Calculated properties

When Mn2FePtNi2 [P4mm] is calculated with PBEsol+SOC, the DOS within ~0.2 eV of E_F is 0.738 states/eV per atom, the largest single-site spin moment (m_max) is 3.456 μ_B and the magnitude of the largest atomic orbital magnetic moment is 0.063 μ_B.
We ran DFT (r2SCAN) on WSi [P213] (uniaxial strain ∥ [111]: +4.5%, transverse dimensions constant) and found that its DOS within ~0.2 eV of E_F is 0.580 states/eV per atom, its elastic strain energy is 36.00 meV atom⁻¹ and its applied uniaxial stress (σ > 0 for tension) is 17.04 GPa.
When V2RuPt3Si4 [P-4m2] (at 15 GPa) is calculated with LAK, the DOS within ~0.2 eV of E_F is 0.392 states/eV per atom, the spin polarization near the Fermi level is -19.14 % and the largest single-site spin moment (m_max) is 1.582 μ_B.
When Li7Cu [Cmmm] is calculated with HISS, the DOS within ~0.2 eV of E_F is 0.367 states/eV per atom.
When Ca2VO4 [I4/mmm] is calculated with PBEsol+SOC, the DOS within ~0.2 eV of E_F is 0.309 states/eV per atom, the largest single-site spin moment (m_max) is 0.688 μ_B and the magnitude of the largest atomic orbital magnetic moment is 0.022 μ_B.
When CoAu2NiIn [P3m1] is calculated with DFT (r2SCAN), the DOS within ~0.2 eV of E_F is 0.593 states/eV per atom, the spin polarization near the Fermi level is -30.29 % and the largest single-site spin moment (m_max) is 1.906 μ_B.
When Ge2Te2Se [Cmc21] is calculated with DFT (r2SCAN), the DOS within ~0.2 eV of E_F is 0.511 states/eV per atom.
We ran AM05 on MgNbNi2 [Fm-3m] and found that its DOS within ~0.2 eV of E_F is 0.982 states/eV per atom and its average Fermi velocity is 2.757 10⁵ m/s.
When Hf4BC3 [Pm-3m] (+1.6% uniaxial strain along [111]) is calculated with DFT (r2SCAN), the DOS within ~0.2 eV of E_F is 0.255 states/eV per atom, the elastic strain energy is 3.799 meV atom⁻¹ and the applied uniaxial stress (σ > 0 for tension) is 6.075 GPa.
When TaTi2S2Se4 [Cm] (under biaxial strain of -1% in the (001) plane) is calculated with HSE06+D3(BJ), the DOS within ~0.2 eV of E_F is 0.324 states/eV per atom.
We ran SCAN on layered perovskite Sr2MoO4 and found that its DOS within ~0.2 eV of E_F is 0.334 states/eV per atom.
We ran OFR2 on TiPd2 [I4/mmm] (at 5 GPa) and found that its DOS within ~0.2 eV of E_F is 0.660 states/eV per atom and its average Fermi velocity is 3.376 10⁵ m/s.